First-principles data

* diamond cubic Si [Fd-3m], Se on Si's site, charge +1, spin 1/2, about Td symmetry, nucleus: Se with 4 Si at 2.51 to 2.54 Å, part of the defect, 2.51 Å from the atom with the most spin: HSE06 net spin within the atom's Voronoi cell 0.027 electrons, l = 0 projected spin population in the atom's PAW sphere 0.052 electrons, PAW-sphere p spin population of the atom -0.028 electrons, integrated d spin density inside the atomic PAW sphere 0.001 electrons
* 4H-SiC, complex formed by a chlorine atom occupying a carbon lattice site and interstitial hydrogen, 4H polytype, charge +1, spin 1/2, on the quasi-cubic site of C, about C1 symmetry, nucleus: Si with 4 C at 1.89 to 1.90 Å and 1 Si at 2.61 Å, 2.61 Å from the atom with the most spin: HSE06 net spin within the atom's Voronoi cell 0.069 electrons, l = 0 projected spin population in the atom's PAW sphere 0.003 electrons, PAW-sphere p spin population of the atom 0.005 electrons, integrated d spin density inside the atomic PAW sphere 0.017 electrons
* β-Si₃N₄, complex formed by an oxygen atom occupying a nitrogen lattice site and a nitrogen vacancy, charge -1, spin 1/2, on the N site with 3 Si at a mean 1.73 Å and the N site with 3 Si at a mean 1.74 Å, about Cs symmetry, nucleus: Si with 4 N at 1.72 to 1.75 Å, 3.14 Å from the atom with the most spin, mean of 2 alike: DD-PBE0 on HSE06 geometries net spin within the atom's Voronoi cell 0.003 electrons
* monoclinic HfO₂, interstitial iron, charge +3, spin 3/2, about Ci symmetry, nucleus: Fe with 4 O at 1.81 to 1.85 Å and 2 Hf at 2.58 to 2.59 Å, part of the defect and with the most spin: DD-PBE0 on HSE06 geometries net spin within the atom's Voronoi cell 2.769 electrons
* low quartz (SiO₂), complex formed by a germanium atom occupying a silicon lattice site and a phosphorus atom occupying a silicon lattice site, charge 0, spin 1/2, about C1 symmetry, nucleus: Si with 4 O at 1.60 to 1.62 Å, 3.19 Å from the atom with the most spin: PBEsol on HSE06 geometries (remark: this charge is never the stable one) net spin within the atom's Voronoi cell 0.008 electrons